Calculated properties

Task: estimate the LAK on r2SCAN geometries result for an In atom (bonded to 5 O; 3.91 Å from the defect) at interstitial H (charge -1; as H on metal; nearest metals Zn at 1.8 Å, Zn at 1.8 Å, Zn at 2.5 Å, Zn at 2.7 Å and In at 3.0 Å) in amorphous In-Ga-Zn oxide (In:Ga:Zn = 1:1:2) (remark: such values missed their lab check, which had only other elements; a learned potential made the glass; usually not the lowest form at this charge).
Answer: nuclear quadrupole interaction constant C_Q(¹¹⁵In) 252 MHz

Q: What does HSE give for Te on Si's site near the interface of pseudomorphic Si0.75Ge0.25 on Si(001) (2.1 Å into the Si0.75Ge0.25 from interface 1, at a site bonded to 4 Si) (remark: one site in one model)?
A: The net magnetic moment (spin only) in charge state +2 is 0.00 μ_B, the Te–Si bond length, the shortest bond of the Te atom, in charge state +2 is 2.615 Å and the IAO charge on the tellurium atom (q = +2) is 0.38 e.

Task: estimate the ωB97M-V/C-PCM//B3LYP-D4 result for the aqueous-phase reaction of H2O with Ge(GeH₃)(OH)₂-GeH₃ (Ge cluster model) that breaks the Ge-Ge bond (6 further explicit waters, in pure water, direct path with no adduct) (remark: this method missed its lab check).
Answer: free energy of the pre-reaction complex with respect to the isolated reactants at 25 °C 6.1 kJ/mol, G_TS1 − ΣG(isolated reactants) at 25 °C (forming Ge–O and breaking Ge–Ge with H transfer) 130.8 kJ/mol, G(intermediate) − G(separated reactants) at 25 °C (bond broken, new group on the center) 132.1 kJ/mol and G_rel of the product complex (25 °C, reference: infinitely separated reactants) 5.1 kJ/mol

Task: estimate the r2SCAN+rVV10 result for the reaction N-H* + GeMe4 → N-GeMe3* + CH4 (first ligand exchange) on β-Si₃N₄(0001) with respective NH₂ and NH surface densities of 6.0 and 6.0 nm⁻² (1.50 nm² cell).
Answer: saddle-point distance R(H···C) of the bond formed in the reaction 1.75 Å, saddle-point distance R(Ge···N) of the bond formed in the reaction 2.03 Å, TS bond length of the scissile N-H bond 1.10 Å, TS bond length of the scissile Ge-C bond 2.57 Å and saddle-point imaginary-mode frequency (lower bound) 342 cm-1

Task: estimate the r2SCAN+rVV10 result for Be-alloyed rock-salt CaO containing 4 Be in place of Ca per 16 formula units (one quasi-random cell, stress-free, space group P1) (remark: not checked against measurements).
Answer: effective number of nearest neighbors around Ca 5.6, maximum displacement d_max of Ca from its ideal site 0.42 Å and maximum displacement d_max of O from its ideal site 0.72 Å

Task: estimate the r2SCAN with HSE06 band edges + a polaron self-interaction correction result for Ga replacing Ti (Ga_Ti) in rhombohedral BaTiO₃ (R3m) (remark: a charge may not be stable; the host's gap is unsure; the carriers probably lie mostly on the host's atoms; this method missed its lab check).
Answer: ε(+1/0) − E_v 0.50 eV and E_c − ε(+1/0) 3.46 eV

Task: estimate the DD-r2SCAN result for C replacing O next to H at an interstitial site (C_O–Hᵢ) in ordered Hf₀.₅Zr₀.₅O₂ (Pc) (on the O site with 1 Hf + 2 Zr neighbours at a mean 2.11 Å, net spin 0 μB at charge +1 and 1 μB at charge 0) (remark: a lower electronic state was found; one charge is never the lowest (negative U); one vibration describes it poorly; such values missed their lab check).
Answer: electron–phonon coupling strength (Huang–Rhys factor) in charge state +1, from the geometry of charge state 0 38, effective vibrational energy ħΩ of the charge +1 state along the +1/0 configuration coordinate 65 meV and effective vibrational energy ħΩ of the charge 0 state along the +1/0 configuration coordinate 38 meV

Task: estimate the r2SCAN with HSE06 band edges result for Se on N's site in BN (F-43m) (with the pure elements as reservoirs) (remark: not converged with the cell's size; not checked against measurements).
Answer: defect formation energy at mid-gap 9.33 eV and favoured charge state with the Fermi energy at the middle of the band gap 1 e

Q: What does PBEsol on rescaled r2SCAN geometries give for a freestanding 3.99 nm thick membrane with (110) surface orientation, made of Nb (Im3̄m) (17 atomic layers) (remark: not checked against measurements)?
A: The per-atom excess energy E_exc vs. bulk (0 K) is 0.129 eV per atom and the excess energy normalized by the nominal surface area at 0 K is 2.30 J/m2.

Q: What does r²SCAN give for one chlorine atom introduced into the amorphous Ta₅₀Si₂₀N₃₀ structure (in one cell, at the most stable site, with nearby atoms Ta 2.46, Ta 2.50, Ta 2.51, Ta 2.57 Å away) (remark: a learned potential made the glass)?
A: The vibrational frequency ν_min of Cl (lowest of 3 modes, fixed host) is 211 cm-1, the frozen-host Cl vibrational frequency ν_2 (second of three in ascending order) is 286 cm-1 and the vibrational frequency ν_max of Cl (highest of 3 modes, fixed host) is 340 cm-1.

Task: estimate the r2SCAN on HSE06 geometries result for a Ge vacancy next to H at an interstitial site (V_Ge–Hᵢ) in alpha-quartz GeO₂ (P3₁21) (charge 0, spin 1/2, about C1 symmetry).
Answer: net spin magnetization summed over all Ge sites -0.01 electrons, net spin magnetization summed over all H sites 0.00 electrons and net spin magnetization summed over all O sites 1.01 electrons

Task: estimate the PBEsol on r2SCAN geometries result for an extra K atom in amorphous Ta3N5 (Fermi level at mid-gap) (remark: not checked against measurements; a learned potential made the glass).
Answer: stable charge state q 1 e

Task: estimate the GGA-PBEsol result for the band of the O-H stretch of weakly hydrogen-bonded OH bonded to Si (the lower in wavenumber of 2 such; one mode per cell) at the reacting site before the step O-SiMe3* + AlMe3 → O-AlMe2* + SiMe4 (earlier: SiMe3(NMe2) binds at O-H and loses NMe2 as HNMe2) on α-cristobalite SiO₂(101) surface with 4.9 single silanol groups per nm² (1.6 nm² cell).
Answer: d_avg of the bonds involved in the stretching mode 0.984 Å

Task: estimate the ωB97M-V/SMD//B3LYP-D4 result for the aqueous cleavage of the Sb-O bond of Sb(OH)2-OSb(OH)2 (a cluster model of the native oxide of a III-V compound of Sb) by acid hydrolysis with H3O⁺ (3 further explicit waters, etchant at 1 mol/L, associative path) (remark: this method missed its lab check; probably too high, as the hydronium must stay beside the bond).
Answer: free energy of the pre-reaction complex with respect to the isolated reactants at 25 °C 18.3 kJ/mol

Task: estimate the HSE result for Rh on Zn's site in wurtzite ZnO (P63mc) (charge +1, spin 1, about C3v symmetry, nucleus: Rh with 5 O at 2.04 to 2.08 Å, part of the defect and with the most spin) (remark: transition-metal guests' couplings missed their lab check; the orbital term is left out, and may be large).
Answer: isotropic hyperfine constant a_iso of rhodium-103 55.0 MHz and anisotropic ¹⁰³Rh hyperfine constant b (A∥ = a + 2b) 24.9 MHz

Q: What does LAK on r2SCAN geometries give for an O atom (bonded to 1 In and 2 Ga; 3.91 Å from the defect) at interstitial H (charge +1; as a hydroxyl; nearest metals Ga at 2.5 Å, In at 2.6 Å, Ga at 2.6 Å, Ga at 2.7 Å and In at 2.8 Å) in a-In-Ga-O (cation ratio In:Ga = 1:5) (remark: such values missed their lab check; a learned potential made the glass)?
A: The ¹⁷O quadrupolar coupling constant C_Q is 5.07 MHz.

Q: What does DD-r2SCAN give for B replacing Ga next to a Ga-on-As antisite defect (B_Ga–Ga_As) in zinc-blende GaAs (F4̄3m) (in its lowest form at each charge)?
A: The lowest eigenvalue of the elastic dipole tensor in charge state +1, with the Fermi level at the VBM (positive for lattice expansion) is -8.9 eV, the intermediate principal component of the defect elastic dipole in charge state +1, Fermi energy at the valence-band maximum, positive for a defect that expands the host is -7.4 eV and the largest principal elastic dipole component, q = +1, Fermi level referenced to and set at the VBM (positive sign for lattice dilation) is 1.0 eV.

Task: estimate the GGA-PBEsol result for the step along [0001] on the (10-10) surface of Co (P63/mmc) (unreconstructed, terrace ending in a close pair of planes, one layer high, from the vicinal (6-1-50) surface with terraces 13.5 Å wide, second lowest-energy edge termination in PBEsol, whose least coordinated atom is Co with 5 neighbours).
Answer: drop in ledge energy per repeat length on geometry optimization 126 meV, number of missing neighbors within 2.92 Å per step period, in excess of those of the terraces 5, translational period parallel to the ledge 3.96 Å and step height h 2.13 Å

Q: What does a mean-field microkinetic model on RPBE//rev-vdW-DF2 (worse than guessing on published processes) give for thermal ALD of TiSi2 on Si-terminated C49-TiSi2(021) (axes a < c < b) from TiCpCl3, then Si2Cl6, then H2 (doses: 10 Pa for 2 s then 100 Pa for 10 s then 100 Pa for 10 s, with 5 s purges) (remark: this model missed its lab check; the model has no sink for the precursor's carbon, so any that stays limits growth; no growth of TiSi2; that may be false, as this functional puts deposition too far uphill)?
A: The net Si deposition per ALD cycle at 400 °C is 0.00 atoms/nm² and the net Ti deposition per ALD cycle at 400 °C is 0.00 atoms/nm².

Task: estimate the HISS result for interstitial hydrogen in amorphous indium hafnium zinc oxide (In:Hf:Zn = 3:1:2) (145-atom sample no. 3) (remark: a learned potential made the glass; the activation energy is too high, to judge by measurements on In-Ga-Zn oxides).
Answer: long-range migration enthalpy E_m from the ground-state site, q = +1 1.38 eV

Q: What does HSE give for Mn replacing Ti (Mn_Ti) in macedonite (PbTiO₃) (remark: less sure for a partly filled d or f shell; the host's gap is unsure; this method missed its lab check)?
A: The ε(0/-1) − E_v is 0.97 eV, the E_c − ε(0/-1) is 2.15 eV, the ε(-1/-2) − E_v is 1.49 eV and the E_c − ε(-1/-2) is 1.63 eV.

Q: What does RPBE//r2SCAN+rVV10 give for cubic TaN(100) from a bare start, with 7.8 N per nm² substituted, each by 2 O (0.77 nm² cell) (remark: a rebuilt layer, which a real surface needn't reach; r2SCAN+rVV10's magnetism here may be an artefact; the slab may be too thin; the starting surface has a lower form)?
A: The Φ is 4.64 eV and the change in work function from the unmodified surface is 1.70 eV.

Task: estimate the DD-r2SCAN + one-dimensional multiphonon theory with HSE06 coupling result for W on Al's site in α-Al2O3 (R-3c) (net spin 1 μB at charge -2 and 0 μB at charge -3) (remark: one charge is never the lowest (negative U); one vibration describes it poorly; a lower state was found; depends on where the coupling is taken; such values missed their lab check badly, and real capture can be far faster).
Answer: direct MPE electron capture cross section at 300 K (initial charge -2) 4.8e-19 cm²

Task: estimate the r2SCAN+rVV10 result for initially bare diamond(100), with symmetric dimers (2×1), after adsorbing 1.0 HF per nm² (1.01 nm² cell) (remark: from a provisional projection; r2SCAN+rVV10's magnetism here may be an artefact).
Answer: ⟨ICOHP⟩ of F–C bonds, added F bound to 1 C -12.04 eV and ICOBI-derived mean bond order of F–C bonds formed by added F having 1 C in the first coordination shell 0.88